First-principles data

HSE06 predicts that an In atom (bonded to 6 O at 2.12 to 2.27 Å; 6.6 Å into the amorphous In3GaZn2O8 from the interface) in a stack of amorphous HfO2 on amorphous In3GaZn2O8 (remark: one small model of the interface) has an intrinsic-atomic-orbital (IAO) charge of In (ground state) of 1.24 e.
HSE06 gives an In atom (bonded to 5 O at 2.08 to 2.24 Å; 6.5 Å into the amorphous InGaZnO4 from the interface) in a stack of bilayer model 2 of a-SiO<sub>2</sub> on top of a-InGaZnO<sub>4</sub> (remark: one small model of the interface) an intrinsic-atomic-orbital (IAO) charge of In (ground state) of 1.17 e.